Formula, Space group, Case, Functional, Calculated bandgap energy [eV]
MgSc3Zn, -, "(010) film, ~10 Å thick ({001} of the parent tetragonal lattice), outermost Sc replaced by Y", HSE06 hybrid DFT, 0.0
Pb3TeO4I2, Amm2, -, HISS+SOC, 2.5
Sc3Se, "Cmcm, no. 63", "(001) face, film thickness 12.7 Å", DFT-LDA, 0.0
Cs2In2As2O, "C2/m, no. 12", "(010) face, film thickness 6.5 Å", HSE06 hybrid DFT, 1.5
LuNiAl2, "Cmcm, no. 63", "(001) face, film thickness 6.8 Å", r2SCAN meta-GGA, 0.0
HfNb2TiO8, Imm2, "(100) surface, 10.1 Å film", GGA-PBEsol, 0.0
ullmannite-type IrSbS, -, -, DFT-LDA, 1.4
Hf2Ta3Si4, "P2_1/c, no. 14", "(010) face, film thickness 10.2 Å", HSE06 hybrid DFT, 0.0